Computed values

compound & case & method & remark & result \\
\hline
a-In-Zn-O (cation ratio In:Zn = 2:1) & In atom (bonded to 6 O; 2.96 Å from the defect) at interstitial H (charge +1; as a hydroxyl; nearest metals Zn at 2.4 Å, In at 2.6 Å, In at 2.8 Å, In at 2.9 Å and In at 3.0 Å) & LAK on r2SCAN geometries & such values missed their lab check, which had only other elements; a learned potential made the glass; the structure isn't a minimum in HSE06 & ¹¹⁵In quadrupolar coupling constant C_Q -215 MHz \\
a-In-Zn-O (cation ratio In:Zn = 5:1) & In atom (bonded to 4 O; 3.63 Å from the defect) at an O vacancy (charge 0; the missing O was bonded to 3 In; nearest metals In at 1.8 Å, In at 1.9 Å, In at 2.2 Å, Zn at 3.4 Å and Zn at 3.5 Å) & LAK on r2SCAN geometries & such values missed their lab check, which had only other elements; a learned potential made the glass; it may ionize in a larger cell; includes a lasting rearrangement of the glass & ¹¹⁵In quadrupolar coupling constant C_Q 265 MHz \\
a-In-Ga-O (cation ratio In:Ga = 2:1) & In atom (bonded to 5 O and 1 H; to 6 O without the defect; 1.86 Å from the defect) at an O vacancy holding one H (charge +1; as H on metal; the missing O was bonded to 2 In and 2 Ga; nearest metals In at 1.9 Å, Ga at 2.0 Å, In at 2.1 Å, Ga at 2.9 Å and Ga at 3.6 Å) & LAK on r2SCAN geometries & such values missed their lab check, which had only other elements; a learned potential made the glass; includes a lasting rearrangement of the glass & ¹¹⁵In quadrupolar coupling constant C_Q 147 MHz \\
a-In-Ga-O (cation ratio In:Ga = 3:1) & In atom (bonded to 6 O; 2.83 Å from the defect) at an O vacancy holding two H (charge +2; as one H on metal and a hydroxyl; the missing O was bonded to 4 In; nearest metals In at 2.2 Å, In at 2.2 Å, In at 2.2 Å, In at 2.7 Å and In at 3.8 Å) & HSE06 on r2SCAN geometries & such values missed their lab check, which had only other elements; a learned potential made the glass & ¹¹⁵In quadrupolar coupling constant C_Q 268 MHz \\
amorphous In2O3 (a-In2O3) & In atom (bonded to 5 O; to 6 O without the defect; 2.95 Å from the defect) at interstitial H (charge -1; as a hydroxyl; nearest metals In at 2.5 Å, In at 2.6 Å, In at 2.7 Å, In at 2.9 Å and In at 3.0 Å) & LAK on r2SCAN geometries & such values missed their lab check, which had only other elements; a learned potential made the glass; it may ionize in a larger cell; metals trap two of the electrons, and in HSE06 such forms are almost never as stable as charge +1 & ¹¹⁵In quadrupolar coupling constant C_Q 124 MHz \\
amorphous 10:1:1 indium-gallium-zinc oxide & In atom (bonded to 5 O; 3.70 Å from the defect) at an O vacancy (charge +2; the missing O was bonded to 4 In; nearest metals In at 2.1 Å, In at 2.2 Å, In at 2.5 Å, In at 2.6 Å and Zn at 3.4 Å) & LAK on r2SCAN geometries & such values missed their lab check, which had only other elements; a learned potential made the glass & ¹¹⁵In quadrupolar coupling constant C_Q 320 MHz \\
amorphous 3:1:1 indium-gallium-zinc oxide & In atom (with a share of the trapped electrons; neighbours O at 2.13, 2.20 and 2.30 Å; nearest metal In at 2.93 Å; 3.19 Å from the defect) at interstitial H (charge -1; as a hydroxyl; nearest metals Ga at 2.6 Å, Ga at 2.7 Å, In at 2.7 Å, In at 2.8 Å and In at 3.2 Å) & HSE06 on r2SCAN geometries & such values missed their lab check, which had only other elements; a learned potential made the glass; metals trap two of the electrons, and in HSE06 such forms are almost never as stable as charge +1 & ¹¹⁵In quadrupolar coupling constant C_Q -445 MHz; η_Q 0.28 \\